Calculated properties

MgCdGa4O8 (F-43m), V_O (q = 0) (next to 1 Cd and 3 Ga), 28-atom host supercell
functional: DFT (PBE)
mean outward shift of the defect site's first shell of neighbours: -0.124 Å
largest shift of a host atom: 0.598 Å